First-principles data

amorphous InGaZnO4 (cooled at 270 K/ps), In atom (bonded to 6 O; 3.73 Å from the defect) at an O vacancy holding one H (charge +1; as H on metal; the missing O was bonded to 2 In and 2 Ga; nearest metals Ga at 1.9 Å, In at 2.2 Å, Ga at 2.6 Å, In at 2.8 Å and In at 3.5 Å) | DFT-r2SCAN (remark: not checked against measurements; a learned potential made the glass; without the cell's charged background, about 0.2 eV higher per unit of positive charge; with the core hole its sign may differ) | initial-state ΔBE(In 1s) vs. the In mean in the defect-free film -0.22 eV | initial-state ΔBE(In 1s) vs. the same atom without the defect -0.03 eV